Cs2I4Pd [No. 123] by r²SCAN+rVV10 -> cell volume per atom 49.0 Å³ per atom
elpasolite cesium sodium yttrium chloride by DFT (PBE) -> magnetic moment per atom 0.00 μB per atom
famatinite Cu3S4Sb [No. 121] by DFT (PBE) -> bulk modulus 69 GPa
solid hydrogen peroxide (H2O2) [No. 92], compare: mixture by RPBE against the same mixture -> RPBE formation energy with respect to the mixture of competing phases 298 meV per atom
Fe3Sb2 [No. 187] by r2SCAN meta-GGA -> volumetric mass density 8.07 g/cm³, ΔE vs. competing phases 185 meV per atom, atomization energy per atom 3.63 eV/atom, N(E_F) 0.53 per eV per atom
LiO5RbSi2 [No. 9] by r2SCAN meta-GGA -> magnetic moment per atom 0.00 μB per atom
NiMoF6 [Fm-3m] by r2SCAN meta-GGA -> volumetric mass density 3.65 g/cm³, ΔE vs. competing phases 36 meV per atom, atomization energy per atom 4.44 eV/atom
CuGeSc [No. 160] by r2SCAN meta-GGA -> magnetic moment per atom 0.00 μB per atom